First-principles data

[r²SCAN] Ti3TaRu2 (space group P4/mmm), (110) surface, 8.6 Å film: calculated band gap Eg = 0.0 eV
[HISS+SOC] Mg2ZrO4 (space group C2/m), (010) face, film 8.3 angstroms in thickness: calculated band gap Eg = 4.1 eV
[PBEsol] TiZnGa (space group P-6m2), (11-20) surface, 4.2 Å film: calculated band gap Eg = 0.0 eV
[PBEsol] LaScNi2Ga2 (space group P-3m1), (10-10) face, film 3.7 angstroms in thickness: calculated band gap Eg = 0.0 eV
[LDA] TaMnFeSn (space group F-43m), (110) surface, 12.9 Å film: calculated band gap Eg = 0.0 eV
[DD-RSH-CAM] FrCsKNbO4 (space group I-4): calculated band gap Eg = 7.1 eV
[HSE06] Sc2FeAg (space group P4/mmm), (110) face, film 8.8 angstroms in thickness (remark: doubtful): calculated band gap Eg = 0.0 eV
[r²SCAN] ordered Cd0.4Zn0.6S (space group C2), (100) face, film 8.8 angstroms in thickness: calculated band gap Eg = 1.6 eV
[HISS] La2YNi2B2N3 (space group I4/mmm), (100) face, film 3.6 angstroms in thickness: calculated band gap Eg = 0.0 eV
[HSE06] Co3PdNi2 (space group P4/mmm), (110) face, film 5.3 angstroms in thickness: calculated band gap Eg = 0.0 eV
[PBEsol] AuAlS2 (space group P2/c), (110) surface, 9.4 Å film: calculated band gap Eg = 0.7 eV
[LDA] Ba2CoNiGa4 (space group P-1): calculated band gap Eg = 0.0 eV
[HSE06] BaZn2SiGeO7 (space group P21/m): calculated band gap Eg = 4.9 eV
[HSE12s] Ca2PF (space group Pmmn), (010) face, film 8.5 angstroms in thickness: calculated band gap Eg = 0.7 eV
[HSE06] NaP (space group P212121), (001) face, film 15.1 angstroms in thickness: calculated band gap Eg = 1.6 eV
[HSE06+D3(BJ)] Ni2Se3S (space group C2/m), sheet, 1 layer: calculated band gap Eg = 0.4 eV
[HSE06] SnPbGe4Si10 (space group Amm2): calculated band gap Eg = 1.0 eV
[HSE12s] Ti3Ge (space group Cmcm), (010) face, film 9.1 angstroms in thickness: calculated band gap Eg = 0.0 eV
[vdW-DF3-opt1] SrCF (space group C2/m), (010) surface, 4.1 Å film: calculated band gap Eg = 3.3 eV
[HSE12] ordered Mg0.2Zn0.8Se0.8Te0.2 (space group Imm2), (010) face, film 8.2 angstroms in thickness: calculated band gap Eg = 2.9 eV
[HSE06] BaMgO2 (space group Pnma), (010) face, film 5.2 angstroms in thickness: calculated band gap Eg = 3.1 eV
[HSE06] ordered Sr3Al0.5In0.5O (space group Fm-3m): calculated band gap Eg = 0.0 eV
[HISS] Hf4ZrC2N3 (space group I4mm), (110) face, film 4.6 angstroms in thickness: calculated band gap Eg = 0.0 eV
[HSE06] Ce2N2Se (space group P-3m1), (10-11) face, film 6.1 angstroms in thickness: calculated band gap Eg = 1.5 eV